Calculated properties

NiCr3Ru4(BO3)8 (P-1), neutral oxygen vacancy (VO), O-rich regime; DFT-r2SCAN; defect formation energy: 5.32 eV